DFT results

| compound | space group | system | method | result |
|---|---|---|---|---|
| hexagonal Sc$_6$AuBi$_2$ | P-62m, #189 | 197Au nuclear gamma resonance (NGR) spectrum | r²SCAN | electric quadrupole splitting at the gold nucleus 0.90 mm/s; Au-site V$_{zz}$ 8.50 ×10²¹ V/m²; η$_Q$(Au) 0.00 |
| tetragonal Y$_2$IrCu$_3$Ga$_4$ | P-4m2, #115 | 193Ir nuclear gamma resonance (NGR) spectrum | r²SCAN | electric quadrupole splitting at the iridium nucleus -2.10 mm/s; Ir-site V$_{zz}$ -13.6 ×10²¹ V/m²; η$_Q$(Ir) 0.00 |
| monoclinic CeIrH$_4$ | C2/c, #15 | 193Ir nuclear gamma resonance (NGR) spectrum | r²SCAN | electric quadrupole splitting at the iridium nucleus 12.86 mm/s; Ir-site V$_{zz}$ 83.3 ×10²¹ V/m²; η$_Q$(Ir) 0.04 |
| Sr2AuSb2 | C2/m | 197Au Mössbauer spectrum | r2SCAN+rVV10 | electric quadrupole splitting at the gold nucleus 4.17 mm/s; Au-site V$_{zz}$ 39.1 ×10²¹ V/m²; η$_Q$(Au) 0.19 |
| LaAuAl2 | Cmcm | 197Au Mössbauer spectrum | r²SCAN | electric quadrupole splitting at the gold nucleus 0.84 mm/s; Au-site V$_{zz}$ 6.98 ×10²¹ V/m²; η$_Q$(Au) 0.94 |
| hexagonal Sc$_3$IrIn$_3$Ge$_2$ | P-62m, #189 | 193Ir nuclear gamma resonance (NGR) spectrum | r²SCAN | electric quadrupole splitting at the iridium nucleus 0.66 mm/s; Ir-site V$_{zz}$ 4.30 ×10²¹ V/m²; η$_Q$(Ir) 0.00 |
| tetragonal La$_2$AuGa$_{12}$ | P4/nbm, #125 | 197Au nuclear gamma resonance (NGR) spectrum | r²SCAN | electric quadrupole splitting at the gold nucleus 0.69 mm/s; Au-site V$_{zz}$ 6.48 ×10²¹ V/m²; η$_Q$(Au) 0.00 |
| hexagonal LaAu$_3$Al | P6$_3$/mmc, #194 | 197Au nuclear gamma resonance (NGR) spectrum | r²SCAN | electric quadrupole splitting at the gold nucleus -2.32 mm/s; Au-site V$_{zz}$ -21.7 ×10²¹ V/m²; η$_Q$(Au) 0.23 |
| tetragonal CuAu$_4$Si | P4/mmm, #123 | 197Au nuclear gamma resonance (NGR) spectrum | r²SCAN | electric quadrupole splitting at the gold nucleus 0.28 mm/s; Au-site V$_{zz}$ 2.58 ×10²¹ V/m²; η$_Q$(Au) 0.38 |
| monoclinic Sr$_6$RhIr | C2/m, #12 | 193Ir nuclear gamma resonance (NGR) spectrum | r2SCAN+rVV10 | electric quadrupole splitting at the iridium nucleus 0.43 mm/s; Ir-site V$_{zz}$ 2.71 ×10²¹ V/m²; η$_Q$(Ir) 0.45 |
| FeRh4Ir4 | I4/mmm | 193Ir Mössbauer spectrum | r²SCAN | electric quadrupole splitting at the iridium nucleus -0.70 mm/s; Ir-site V$_{zz}$ -4.50 ×10²¹ V/m²; η$_Q$(Ir) 0.29 |
| YAuGa6 | P4/mmm | 197Au Mössbauer spectrum | r²SCAN | electric quadrupole splitting at the gold nucleus 1.08 mm/s; Au-site V$_{zz}$ 10.2 ×10²¹ V/m²; η$_Q$(Au) 0.00 |